First-principles data

| Crystal | System | Functional | Remark | Result |
|---|---|---|---|---|
| TaC(100)-supported Rh_5 cluster (bare support) | lowest-energy structure found, unreacted with the surface | PBEsol | the same calculation in r2SCAN+rVV10 missed its lab check; a larger cell may hold a lower, longer shape | E$_{b}$/n relative to isolated adatoms (positive = attractive) 0.51 eV; energy required to detach a single atom from the cluster onto the bare surface as an isolated adatom 0.72 eV; E$_{f}$/atom, referenced to the bulk metal 0.56 eV; per-atom atomization energy of the supported cluster, to free atoms and the bare surface 6.11 eV; splitting energy into 3-atom + 2-atom adsorbed clusters 0.58 eV |
| IrO$_{2}$(110)-supported Ir_6 cluster (bare support) | lowest-energy structure found, unreacted with the surface | r²SCAN+rVV10 | this method missed its lab check; may include a change of the surface itself; the thin slab distorts | E$_{b}$/n relative to isolated adatoms (positive = attractive) 1.65 eV; energy required to detach a single atom from the cluster onto the bare surface as an isolated adatom 1.34 eV |
| a 5-atom Mn cluster on Cu(111) | lowest form found, unreacted with the surface | RPBE | the same calculation in r2SCAN+rVV10 missed its lab check | E$_{b}$/n relative to isolated adatoms (positive = attractive) 0.30 eV; energy required to detach a single atom from the cluster onto the bare surface as an isolated adatom 0.53 eV; per-atom atomization energy of the supported cluster, to free atoms and the bare surface 2.34 eV; splitting energy into 3-atom + 2-atom adsorbed clusters 0.88 eV |
| a 5-atom Ni cluster on bare GaN(10-10) | lowest form found, unreacted with the surface | PBEsol | the same calculation in r2SCAN+rVV10 missed its lab check | E$_{b}$/n relative to isolated adatoms (positive = attractive) 0.90 eV; energy required to detach a single atom from the cluster onto the bare surface as an isolated adatom 1.20 eV; E$_{f}$/atom, referenced to the bulk metal 1.29 eV; per-atom atomization energy of the supported cluster, to free atoms and the bare surface 4.17 eV; splitting energy into 3-atom + 2-atom adsorbed clusters 1.16 eV |
| clean Ti-terminated TiN(111) surface with an adsorbed In_3 cluster | lowest-energy structure found, unreacted with the surface | RPBE | the same calculation in r2SCAN+rVV10 missed its lab check; the program warned about an electronic state; the slab's magnetism may be an artefact | E$_{b}$/n relative to isolated adatoms (positive = attractive) 0.15 eV; energy required to detach a single atom from the cluster onto the bare surface as an isolated adatom 0.28 eV |
| supported Au_3 cluster on bare β-phase Si$_{3}$N$_{4}$(0001) | lowest-energy structure found, unreacted with the surface | r²SCAN+rVV10 | this method missed its lab check; the surface is metastable, as it has a lower form; the flat form isn't level | E$_{b}$/n relative to isolated adatoms (positive = attractive) 0.62 eV; energy required to detach a single atom from the cluster onto the bare surface as an isolated adatom 0.87 eV; E$_{f}$/atom, referenced to the bulk metal 0.41 eV; per-atom atomization energy of the supported cluster, to free atoms and the bare surface 3.41 eV |
| ZrN(100)-supported Rh_4 cluster (bare support) | lowest-energy structure found, unreacted with the surface | RPBE | the same calculation in r2SCAN+rVV10 missed its lab check; the program warned about an electronic state | E$_{b}$/n relative to isolated adatoms (positive = attractive) 0.35 eV; energy required to detach a single atom from the cluster onto the bare surface as an isolated adatom 0.58 eV; E$_{f}$/atom, referenced to the bulk metal 0.70 eV; per-atom atomization energy of the supported cluster, to free atoms and the bare surface 4.28 eV; splitting energy into 2-atom + 2-atom adsorbed clusters 0.51 eV |
| a 6-atom Pd cluster on Mo(110) | lowest form found, unreacted with the surface | RPBE | the same calculation in r2SCAN+rVV10 missed its lab check | E$_{b}$/n relative to isolated adatoms (positive = attractive) 0.07 eV; energy required to detach a single atom from the cluster onto the bare surface as an isolated adatom 0.10 eV; per-atom atomization energy of the supported cluster, to free atoms and the bare surface 3.83 eV; splitting energy into 4-atom + 2-atom adsorbed clusters 0.18 eV; splitting energy into 3-atom + 3-atom adsorbed clusters 0.19 eV |